Simulation summary

Compound  System  Functional  Remark  IR intensity per cell with the field normal to the surface [km/mol]
hydroxylated α-Al2O3(0001) slab bearing 15.3 bridging OH per square nanometer of surface  band of the C-C stretch of CH3 bonded to C (mixed with the rock of CH3 bonded to C; one mode per cell) at the reacting site after the step O-H* + Ru(EtCp)2 → O-Ru(EtCp)* + EtCpH, 1.4 nm² cell  DFT-PBEsol  not checked against measurements; the product may have lower forms  0.0